{"compound": "Ba2GdMoO6", "space_group": "C2/m", "method": "r2SCAN+U and HSE06", "static permittivity": 38.4}
{"compound": "CaSc2TiO6", "space_group": "R3", "system": "at 600 K", "method": "DFT (r2SCAN)", "lattice thermal conductivity [W/(m K)]": 3.9, "isotopically pure lattice thermal conductivity [W/(m K)]": 3.9, "lattice thermal conductivity in 100 nm grains [W/(m K)]": 3.1, "lattice thermal diffusivity [mm²/s]": 1.2, "isochoric heat capacity [MJ/(m³ K)]": 3.25, "heat capacity weighted anharmonic linewidth percent of frequency": 5.5}
{"compound": "CsPrS2", "space_group": "P63/mmc", "method": "r2SCAN+rVV10 and r2SCAN", "strongest infrared line [cm-1]": 166, "strongest infrared line's intensity [km/mol]": 1232, "total infrared intensity [km/mol]": 1568, "highest polar longitudinal frequency [cm-1]": 281}
{"compound": "CuNiAuO4", "space_group": "Imma", "system": "for T = 300 K", "method": "r2SCAN+U", "frequency below which heat is carried in 100 nm grains (50%) [cm-1]": 68, "frequency below which heat is carried in 100 nm grains (90%) [cm-1]": 228}